When Br2CaCl2Sr (No. 2) is calculated with r2SCAN+SOC (remark: doubtful: it includes the strain energy of another functional's geometry), the ΔE_mix vs. P21/m SrClBr and P21/m CaClBr is 3.981 meV/atom.